Crystal	Space group	Case	Functional	Remark	Surface energy [J m-2]
rhombohedral B<sub>6</sub>As(20-25) surface	R-3m	-	r2SCAN	-	2.95
orthorhombic Mg<sub>2</sub>OTe(0 0 1) surface	Pmmn	-	r2SCAN	-	0.23
hexagonal InNbS<sub>2</sub>(0001) surface	P-6m2	-	r2SCAN+rVV10	-	0.28
tetragonal BeZnSn<sub>2</sub>As<sub>4</sub>(1 0 1) surface	I-4	-	r2SCAN	may be polar	0.84
tetragonal double perovskite Sr<sub>2</sub>ZnWO<sub>6</sub>(1 1 0) surface	-	-	r2SCAN	-	1.13
trigonal ordered YMg<sub>0.5</sub>Zn<sub>1.5</sub>(11-20) surface	P-3m1	-	r2SCAN	-	1.18
orthorhombic LaTe<sub>2</sub>(2 1 1) surface	Pma2	-	r2SCAN+rVV10	-	0.58
orthorhombic SrO<sub>2</sub>(1 0 1) surface	Immm	-	r2SCAN	perhaps lowered by a distortion	0.48
rhombohedral PbSnTe<sub>2</sub>(10-17) surface	R-3m	-	r2SCAN+rVV10	-	0.38
BaSr3Ti4O12	P4/mmm	(101) surface	r2SCAN	-	1.26
Hf2TaMn3	P-3m1	(10-10) surface, no spin	PBEsol	-	2.97
orthorhombic Cu<sub>2</sub>CdGeSe<sub>2</sub>S<sub>2</sub>(1 1 0) surface	Pmn2<sub>1</sub>	-	r2SCAN	-	0.28
Te2O5	P21	(102) surface	r2SCAN+rVV10	-	0.92
hexagonal NaLi<sub>3</sub>Sr<sub>2</sub>Cd<sub>12</sub>(11-20) surface	P-6m2	-	r2SCAN	-	0.65
tetragonal Zn<sub>2</sub>GeSe<sub>4</sub>(1 1 0) surface	I-4	-	r2SCAN	-	0.65
tetragonal Hf<sub>2</sub>Si(1 0 1) surface	I4/mcm	-	r2SCAN	-	2.32
orthorhombic LiBa<sub>3</sub>Zr<sub>5</sub>Ta<sub>3</sub>O<sub>21</sub>(1 1 2) surface	Cmc2<sub>1</sub>	-	r2SCAN	-	1.17
monoclinic Ba<sub>3</sub>Al<sub>3</sub>N<sub>5</sub>(1 0 -1) surface	C2/c	-	r2SCAN	may be polar	0.93
Nb4SiC3	P63/mmc	(10-10) surface	r2SCAN+rVV10	-	2.32
monoclinic Ca<sub>3</sub>PbTi<sub>4</sub>O<sub>12</sub>(1 0 1) surface	Pm	-	r2SCAN+rVV10	-	1.41
Zn2TeS	I-42d	(102) surface	r2SCAN	-	0.38
cubic Ba<sub>2</sub>NiUO<sub>6</sub>(1 1 0) surface	Fm-3m	-	r2SCAN+U	-	0.97
YCr(BO3)2	R-3	(10-14) surface	r2SCAN	-	1.04
double perovskite Ba<sub>2</sub>ScSbO<sub>6</sub>(3 1 1) surface	-	-	r2SCAN	-	1.40